First-principles data

Crystal; Space group; System; Method; Remark; Maximum local spin moment [μB]; Maximum magnitude of the site-projected orbital moment [μB]
ULi3O4; I4/mmm, #139; (1 0 0) facet, 6.7 Å film; PBEsol+U+SOC; doubtful; 0.796; 1.379